Simulation summary

Task: estimate the r²SCAN result for Li$_{2}$HgPbTe$_{4}$ [I-42m].
Answer: formation enthalpy -0.5 eV atom⁻¹

Task: estimate the MACE-MPA-0 (machine-learned potential) result for NbSi [Fm-3m].
Answer: formation enthalpy -0.2 eV atom⁻¹

Task: estimate the GGA-PBEsol result for RbNa2BN2 [I4/mmm].
Answer: formation enthalpy -0.5 eV atom⁻¹

Task: estimate the GGA-PBEsol result for Na$_{2}$YBiTeSe$_{3}$ [Pm].
Answer: formation enthalpy -1.1 eV atom⁻¹

Task: estimate the GGA-PBEsol result for Hf$_{2}$NbAg [P4/mmm].
Answer: formation enthalpy 0.0 eV atom⁻¹

Q: What does HSE give for Y2In2GaN5 [R-3m]?
A: The formation enthalpy is -0.6 eV atom⁻¹.

Q: What does GGA-PBEsol give for Ba$_{2}$Rh$_{2}$Al [R-3m]?
A: The formation enthalpy is -0.4 eV atom⁻¹.

Task: estimate the GGA-PBEsol result for IrNiCu$_{4}$ [P4/mmm].
Answer: formation enthalpy 0.1 eV atom⁻¹